formula	symmetry	case	method	remark	⁷³Ge A-tensor principal component with the smallest absolute value [MHz]	⁷³Ge A-tensor principal component (second largest in magnitude) [MHz]	⁷³Ge principal hyperfine coupling constant (largest in magnitude) [MHz]
diamond-cubic germanium	Fd3̄m, no. 227	boron–vacancy pair (BGe–VGe), at the measured lattice, charge 0, spin 1/2, about Cs symmetry, nucleus: Ge with 4 Ge at 2.44 to 2.47 Å, 4.11 Å from the atom with the most spin, mean of 2 alike	HSE06	sensitive to the k-mesh; rough, as it's sensitive to the k-mesh; the isotropic part lacks core polarization	-12.8	-13.2	-19.2
rutile GeO2	P42/mnm	N on O's site next to interstitial H, charge +1, spin 1/2, about Cs symmetry, nucleus: Ge with 5 O at 1.82 to 2.05 Å and 1 N at 1.90 Å, 1.9 Å from the atom with the most spin, mean of 2 alike	HSE06	the isotropic part lacks core polarization	20.9	21.1	22.5
beta-silicon nitride	-	germanium-on-nitrogen substitution (GeN), charge 0, spin 1/2, on the N site with 3 Si at a mean 1.73 Å, about C3h symmetry, nucleus: Ge with 3 Si at 2.14 Å, part of the defect and with the most spin	HSE06	this charge is never the stable one; the isotropic part lacks core polarization	18.1	18.1	-87.1
zinc-blende SiGe	F-43m	C on Si's site next to a vacancy of Si, an ordered alloy, charge -1, spin 1/2, about Cs symmetry, nucleus: Ge with 3 Si at 2.42 to 2.45 Å, 3.38 Å from the atom with the most spin	HSE06	the ground state is unsure; may be spin-contaminated; rough, as it's sensitive to the k-mesh; the isotropic part lacks core polarization	-139	-139	-153